Formula, Case, Method, Remark, E − E(AbbA BaaB) [meV per unit cell]
a bilayer of GaSe-type GaInTe2 (Te-Ga-In-Te from the bottom) on GaSe-type GaInTe2 (Te-In-Ga-Te from the bottom) in AbbA CbbC stacking, "sites lettered from the bottom, anions in capitals", HSE06-D3(BJ) on r²SCAN+rVV10 geometries, "not checked against measurements; sensitive to the layer spacing, which this method didn't relax", -19.01